Simulation summary

- Nb2Te in P4/nmm: r2SCAN modulus of rigidity 28 GPa, tensile modulus 71 GPa